Computed values

Within optB88-vdW//rev-vdW-DF2, Ir(211) with adsorbed cyclo-CH$_2$CH$_2$CH$_2$CH$_2$CH$_2$CH$_2$CHCH (remark: the same calculation in rev-vdW-DF2 missed its lab check on binding energies) is found to have a ΔG$_{ads}$ (harmonic approximation, 200 °C, 10 Pa) of -0.98 eV, a ΔG$_{ads}$ (harmonic approximation, 300 °C, 10 Pa) of -0.69 eV and a ΔG$_{ads}$ (harmonic approximation, 400 °C, 10 Pa) of -0.41 eV.
PH$_3$ adsorbed on δ-Ni$_2$Si(100) (b < a < c setting) with Ni termination was studied in rev-vdW-DF2 (remark: this method missed its lab check on binding energies), where its ΔG$_{ads}$ (harmonic approximation, 200 °C, 10 Pa) equals -0.38 eV, its ΔG$_{ads}$ (harmonic approximation, 300 °C, 10 Pa) equals -0.16 eV and its ΔG$_{ads}$ (harmonic approximation, 400 °C, 10 Pa) equals 0.06 eV.